Computed values

According to LAK ΔSCF on r2SCAN geometries, an O atom (neighbours Zn at 2.09 Å (which has 3 O), In at 2.10 Å (6 O), In at 2.25 Å (5 O), In at 2.33 Å (6 O); 2.57 Å from the defect) at an O vacancy (charge 0; the missing O was bonded to 1 In, 1 Ga and 2 Zn; nearest metals Zn at 1.5 Å, Ga at 2.0 Å, Zn at 2.3 Å, In at 2.9 Å and Ga at 3.3 Å) in InGaZnO4 (amorphous) (remark: not checked against measurements; a learned potential made the glass) has an O 1s core-level shift (CLS) from the mean O binding energy in the pristine film of -0.06 eV.